Relaxed structures from a DFT study of the reaction SiHCl2* → SiCl2* + H* (decomposition of an adsorbed fragment; the group's H moves to a surface Ge atom that is two bonds from its site, and its Si atom bonds to a surface Ge atom that is two bonds from its site) at the two atoms of one dimer (Ge-SiHCl2 and Ge-H) on otherwise clean Ge(001)-2×1

They can include metastable forms and reference structures, such as a clean host or a free molecule. Learned potentials proposed many of the starting structures, and made any amorphous part.

A slab (Cl2Ge112H34Si), relaxed in r2SCAN+rVV10 with the first 64 atoms held:
149
Lattice="16.001 0 0 0 16.001 0 0 0 25" pbc="T T F"
H 2 0.829 6
H 6 0.829 6
H 10.001 0.829 6
H 14.001 0.829 6
H 2 3.171 6
H 6 3.171 6
H 10.001 3.171 6
H 14.001 3.171 6
H 2 4.829 6
H 6 4.829 6
H 10.001 4.829 6
H 14.001 4.829 6
H 2 7.171 6
H 6 7.171 6
H 10.001 7.171 6
H 14.001 7.171 6
H 2 8.83 6
H 6 8.83 6
H 10.001 8.83 6
H 14.001 8.83 6
H 2 11.172 6
H 6 11.172 6
H 10.001 11.172 6
H 14.001 11.172 6
H 2 12.83 6
H 6 12.83 6
H 10.001 12.83 6
H 14.001 12.83 6
H 2 15.172 6
H 6 15.172 6
H 10.001 15.172 6
H 14.001 15.172 6
Ge 2 2 7
Ge 6 2 7
Ge 10.001 2 7
Ge 14.001 2 7
Ge 2 6 7
Ge 6 6 7
Ge 10.001 6 7
Ge 14.001 6 7
Ge 2 10.001 7
Ge 6 10.001 7
Ge 10.001 10.001 7
Ge 14.001 10.001 7
Ge 2 14.001 7
Ge 6 14.001 7
Ge 10.001 14.001 7
Ge 14.001 14.001 7
Ge 0 2 8.414
Ge 4 2 8.414
Ge 8.001 2 8.414
Ge 12.001 2 8.414
Ge 0 6 8.414
Ge 4 6 8.414
Ge 8.001 6 8.414
Ge 12.001 6 8.414
Ge 0 10.001 8.414
Ge 4 10.001 8.414
Ge 8.001 10.001 8.414
Ge 12.001 10.001 8.414
Ge 0 14.001 8.414
Ge 4 14.001 8.414
Ge 8.001 14.001 8.414
Ge 12.001 14.001 8.414
Ge 7.951 0.001 9.843
Ge 4.055 4.003 9.829
Ge 7.956 4.003 9.818
Ge 12.023 4.008 9.836
Ge 15.977 4.001 9.824
Ge 4.017 7.995 9.816
Ge 7.962 7.993 9.828
Ge 12.049 7.984 9.801
Ge 15.958 8.001 9.815
Ge 4.057 12.009 9.815
Ge 7.991 12.01 9.824
Ge 12.074 12.016 9.812
Ge 15.988 12.002 9.827
Ge 4.027 15.995 9.836
Ge 11.994 15.994 9.839
Ge 15.942 15.997 9.818
Ge 2.02 4.002 11.148
Ge 1.979 8.007 11.145
Ge 10.03 7.987 11.119
Ge 2.034 12.003 11.144
Ge 10.048 12.05 11.121
Ge 1.97 15.997 11.142
Ge 9.973 4.025 11.164
Ge 9.969 15.961 11.213
Ge 14.004 4.005 11.319
Ge 5.974 7.997 11.309
Ge 13.995 8.018 11.308
Ge 6.016 12.024 11.309
Ge 14.031 11.997 11.328
Ge 13.969 15.973 11.313
Ge 6.019 4 11.35
Ge 5.985 15.978 11.36
Ge 10.135 10.019 12.387
Ge 1.991 1.997 12.529
Ge 9.909 2.022 12.531
Ge 1.99 6.005 12.533
Ge 2.022 10.004 12.538
Ge 1.984 14.002 12.537
Ge 9.915 6.018 12.571
Ge 9.921 13.963 12.65
Ge 14.034 1.985 12.746
Ge 5.987 10.011 12.72
Ge 5.984 1.988 12.804
Ge 5.975 6.023 12.807
Ge 14.025 6.013 12.762
Ge 14.001 9.998 12.788
Ge 13.969 13.99 12.801
Ge 6.018 13.975 12.851
Ge 8.189 10.021 13.764
Ge 0.086 1.864 14.132
Ge 8.063 1.858 14.146
Ge 11.935 1.908 14.061
Ge 3.893 2.124 14.13
Ge 3.89 5.882 14.133
Ge 0.085 6.149 14.138
Ge 11.916 6.086 14.065
Ge 0.091 9.875 14.109
Ge 3.939 10.146 14.134
Ge 11.899 10.128 14.075
Ge 3.898 13.864 14.131
Ge 0.063 14.129 14.125
Ge 8.038 6.097 14.203
Ge 11.903 13.757 14.177
Ge 8.066 13.964 14.303
Ge 0.969 4.006 14.909
Ge 11.076 3.987 14.933
Ge 3.022 8.024 14.921
Ge 0.975 12.004 14.903
Ge 10.899 15.845 14.927
Ge 2.998 15.991 14.919
Ge 8.598 3.967 15.316
Ge 11.232 8.105 15.288
Ge 8.738 8.229 15.346
Ge 8.848 11.776 15.353
Ge 3.357 4.002 15.739
Ge 0.624 8.025 15.748
Ge 3.357 12.004 15.749
Ge 0.604 15.991 15.746
Ge 11.399 11.89 15.789
Ge 8.554 15.981 15.771
H 11.785 8.034 16.722
H 8.388 3.956 16.84
Si 8.115 10.017 16.916
Cl 6.056 9.928 17.178
Cl 8.963 9.954 18.798

A slab (Cl2Ge112H36Si), relaxed in r2SCAN+rVV10 with the first 64 atoms held:
151
Lattice="16.001 0 0 0 16.001 0 0 0 25" pbc="T T F"
H 2 0.829 6
H 6 0.829 6
H 10.001 0.829 6
H 14.001 0.829 6
H 2 3.171 6
H 6 3.171 6
H 10.001 3.171 6
H 14.001 3.171 6
H 2 4.829 6
H 6 4.829 6
H 10.001 4.829 6
H 14.001 4.829 6
H 2 7.171 6
H 6 7.171 6
H 10.001 7.171 6
H 14.001 7.171 6
H 2 8.83 6
H 6 8.83 6
H 10.001 8.83 6
H 14.001 8.83 6
H 2 11.172 6
H 6 11.172 6
H 10.001 11.172 6
H 14.001 11.172 6
H 2 12.83 6
H 6 12.83 6
H 10.001 12.83 6
H 14.001 12.83 6
H 2 15.172 6
H 6 15.172 6
H 10.001 15.172 6
H 14.001 15.172 6
Ge 2 2 7
Ge 6 2 7
Ge 10.001 2 7
Ge 14.001 2 7
Ge 2 6 7
Ge 6 6 7
Ge 10.001 6 7
Ge 14.001 6 7
Ge 2 10.001 7
Ge 6 10.001 7
Ge 10.001 10.001 7
Ge 14.001 10.001 7
Ge 2 14.001 7
Ge 6 14.001 7
Ge 10.001 14.001 7
Ge 14.001 14.001 7
Ge 0 2 8.414
Ge 4 2 8.414
Ge 8.001 2 8.414
Ge 12.001 2 8.414
Ge 0 6 8.414
Ge 4 6 8.414
Ge 8.001 6 8.414
Ge 12.001 6 8.414
Ge 0 10.001 8.414
Ge 4 10.001 8.414
Ge 8.001 10.001 8.414
Ge 12.001 10.001 8.414
Ge 0 14.001 8.414
Ge 4 14.001 8.414
Ge 8.001 14.001 8.414
Ge 12.001 14.001 8.414
Ge 15.939 -0.001 9.822
Ge 4.062 4.003 9.832
Ge 7.976 4.001 9.827
Ge 12.024 4.008 9.841
Ge 15.975 4.002 9.832
Ge 4.016 7.993 9.819
Ge 7.958 7.997 9.819
Ge 12.043 7.986 9.801
Ge 15.955 7.998 9.818
Ge 4.056 12.009 9.814
Ge 7.983 12.007 9.816
Ge 12.071 12.015 9.805
Ge 15.993 12.004 9.824
Ge 4.027 15.997 9.839
Ge 7.945 15.998 9.835
Ge 11.995 15.993 9.835
Ge 1.969 0.004 11.145
Ge 2.025 4.004 11.148
Ge 1.978 8.003 11.148
Ge 10.013 7.962 11.104
Ge 2.034 12.005 11.147
Ge 10.041 12.039 11.105
Ge 9.989 4.022 11.188
Ge 9.961 15.981 11.19
Ge 13.963 -0.001 11.32
Ge 14.003 4.008 11.333
Ge 5.978 7.983 11.308
Ge 13.99 7.991 11.311
Ge 6.016 12.022 11.309
Ge 14.029 12.004 11.316
Ge 6.031 4 11.351
Ge 5.989 15.993 11.363
Ge 10.117 10 12.358
Ge 1.994 2.003 12.536
Ge 9.949 1.997 12.536
Ge 1.993 6.003 12.54
Ge 2.027 10.004 12.536
Ge 1.988 14.007 12.537
Ge 9.957 6.035 12.574
Ge 9.927 13.971 12.59
Ge 5.98 10.001 12.711
Ge 6.01 1.997 12.821
Ge 14.003 1.997 12.783
Ge 6 6.015 12.818
Ge 13.991 6.006 12.799
Ge 14.045 9.997 12.754
Ge 6.013 13.983 12.84
Ge 13.998 14.001 12.783
Ge 8.183 10.003 13.757
Ge 11.925 9.992 13.997
Ge 0.081 1.873 14.135
Ge 8.11 1.908 14.15
Ge 11.889 2.033 14.085
Ge 3.905 2.13 14.133
Ge 3.905 5.873 14.135
Ge 11.866 6.012 14.092
Ge 0.08 6.139 14.138
Ge 0.106 9.871 14.118
Ge 3.941 10.137 14.135
Ge 3.901 13.87 14.133
Ge 11.894 13.941 14.111
Ge 0.074 14.135 14.135
Ge 8.081 6.055 14.196
Ge 8.084 14.026 14.258
Ge 3.005 0 14.921
Ge 0.978 4.006 14.919
Ge 3.028 8.011 14.92
Ge 0.983 12.005 14.905
Ge 10.9 15.987 14.983
Ge 11.256 8.052 15.305
Ge 8.762 8.212 15.331
Ge 8.714 11.802 15.333
Ge 11.212 11.914 15.313
Ge 8.707 3.976 15.365
Ge 11.202 4.017 15.355
Ge 0.611 0.002 15.75
Ge 3.367 4.001 15.748
Ge 0.631 8.012 15.748
Ge 3.367 12.003 15.747
Ge 8.538 0.004 15.775
H 11.803 8.108 16.741
H 11.789 11.893 16.738
H 8.233 3.964 16.828
H 11.777 3.989 16.781
Si 8.166 9.991 16.911
Cl 6.117 9.949 17.223
Cl 9.076 9.998 18.763

A slab (Cl2Ge112H34Si), relaxed in r2SCAN+rVV10 with the first 64 atoms held:
149
Lattice="16.001 0 0 0 16.001 0 0 0 25" pbc="T T F"
H 2 0.829 6
H 6 0.829 6
H 10.001 0.829 6
H 14.001 0.829 6
H 2 3.171 6
H 6 3.171 6
H 10.001 3.171 6
H 14.001 3.171 6
H 2 4.829 6
H 6 4.829 6
H 10.001 4.829 6
H 14.001 4.829 6
H 2 7.171 6
H 6 7.171 6
H 10.001 7.171 6
H 14.001 7.171 6
H 2 8.83 6
H 6 8.83 6
H 10.001 8.83 6
H 14.001 8.83 6
H 2 11.172 6
H 6 11.172 6
H 10.001 11.172 6
H 14.001 11.172 6
H 2 12.83 6
H 6 12.83 6
H 10.001 12.83 6
H 14.001 12.83 6
H 2 15.172 6
H 6 15.172 6
H 10.001 15.172 6
H 14.001 15.172 6
Ge 2 2 7
Ge 6 2 7
Ge 10.001 2 7
Ge 14.001 2 7
Ge 2 6 7
Ge 6 6 7
Ge 10.001 6 7
Ge 14.001 6 7
Ge 2 10.001 7
Ge 6 10.001 7
Ge 10.001 10.001 7
Ge 14.001 10.001 7
Ge 2 14.001 7
Ge 6 14.001 7
Ge 10.001 14.001 7
Ge 14.001 14.001 7
Ge 0 2 8.414
Ge 4 2 8.414
Ge 8.001 2 8.414
Ge 12.001 2 8.414
Ge 0 6 8.414
Ge 4 6 8.414
Ge 8.001 6 8.414
Ge 12.001 6 8.414
Ge 0 10.001 8.414
Ge 4 10.001 8.414
Ge 8.001 10.001 8.414
Ge 12.001 10.001 8.414
Ge 0 14.001 8.414
Ge 4 14.001 8.414
Ge 8.001 14.001 8.414
Ge 12.001 14.001 8.414
Ge 15.94 -0.001 9.821
Ge 4.062 4.003 9.833
Ge 7.976 4.001 9.829
Ge 12.025 4.007 9.842
Ge 15.976 4.002 9.83
Ge 4.014 7.992 9.816
Ge 7.958 7.997 9.821
Ge 12.041 7.986 9.802
Ge 15.956 7.998 9.817
Ge 4.055 12.01 9.814
Ge 7.982 12.007 9.817
Ge 12.071 12.015 9.806
Ge 15.994 12.004 9.823
Ge 4.026 15.997 9.837
Ge 7.947 15.998 9.837
Ge 11.993 15.993 9.838
Ge 1.969 0.004 11.143
Ge 2.025 4.004 11.148
Ge 1.977 8.003 11.147
Ge 10.016 7.958 11.113
Ge 2.034 12.005 11.147
Ge 10.042 12.043 11.107
Ge 9.99 4.018 11.19
Ge 9.962 15.978 11.2
Ge 13.965 0 11.317
Ge 14.005 4.008 11.331
Ge 5.972 7.982 11.304
Ge 13.991 7.993 11.309
Ge 6.014 12.023 11.31
Ge 14.03 12.005 11.315
Ge 6.031 3.999 11.352
Ge 5.986 15.992 11.36
Ge 10.111 10.007 12.362
Ge 1.993 2.002 12.535
Ge 9.936 2.001 12.548
Ge 1.992 6.004 12.539
Ge 2.026 10.004 12.535
Ge 1.988 14.007 12.535
Ge 9.947 6.022 12.583
Ge 9.916 13.96 12.607
Ge 5.972 9.998 12.706
Ge 6.005 1.995 12.82
Ge 14.005 1.998 12.78
Ge 5.996 6.017 12.816
Ge 13.992 6.007 12.795
Ge 14.046 9.998 12.752
Ge 6.009 13.985 12.84
Ge 14.004 14.002 12.779
Ge 8.17 9.996 13.755
Ge 11.934 10.006 14.002
Ge 0.081 1.872 14.133
Ge 11.899 2.048 14.089
Ge 3.902 2.13 14.133
Ge 3.903 5.874 14.135
Ge 11.874 6.009 14.093
Ge 0.079 6.142 14.136
Ge 0.105 9.872 14.117
Ge 3.937 10.136 14.134
Ge 3.898 13.871 14.132
Ge 11.909 13.939 14.116
Ge 0.076 14.136 14.133
Ge 8.094 1.899 14.158
Ge 8.07 6.058 14.205
Ge 8.068 14.032 14.269
Ge 3.003 0 14.922
Ge 0.975 4.007 14.916
Ge 3.025 8.01 14.921
Ge 0.982 12.005 14.905
Ge 10.913 15.992 14.96
Ge 11.257 8.056 15.292
Ge 8.762 8.214 15.332
Ge 8.689 11.801 15.33
Ge 11.209 11.924 15.335
Ge 8.687 3.973 15.368
Ge 11.202 4.02 15.381
Ge 0.609 0.003 15.749
Ge 3.364 4.001 15.747
Ge 0.627 8.013 15.749
Ge 3.366 12.003 15.746
Ge 8.551 0.004 15.782
H 11.804 8.105 16.728
H 8.198 3.962 16.827
Si 8.156 9.99 16.912
Cl 6.108 9.926 17.231
Cl 9.07 10.001 18.761
